Calculated properties

crystal	space group	system	functional	remark	result	experiment
Pb₂SbNbO₆	Amm2, orthorhombic	-1% (010) biaxial strain	MACE-MPA-0 (machine-learned potential)	-	atomic volume 19.5 Å^3/atom	-
HfV₂W₃	Cmmm, orthorhombic	-	SevenNet-l3i5 (machine-learned potential)	-	bulk modulus 227 GPa	-
Pd2Ni6Ge7Si	Pm	+1% biaxial strain in the (001) plane	DFT-r2SCAN	-	maximum first-shell bond length around nickel 2.928 Å; strain perpendicular to the (001) plane -1.016 %	-
BiPTa₂O₄S₄	-	nanosheet	WC	doubtful	conduction band minimum below the vacuum level 4.01 eV	-
NiAgAl₂	R3m, rhombohedral	-	DFT-r2SCAN	doubtful	mean density of states in a window of roughly ±0.2 eV centred on E_F 0.414 states/eV per atom	-
zinc-blende InP	F-43m	-	HSE03	-	calculated band gap 1.32 eV	band gap = 1.42 eV (zincblende, 0 K)
CoRhS₂Br₂	-	nanosheet	DFT-PBE	doubtful	E_vac − E_F 5.66 eV	-
TiWCo2	P4/mmm	-	PET-OMat-S (machine-learned potential)	without LO-TO splitting	highest Γ-point phonon frequency 243 cm⁻¹	-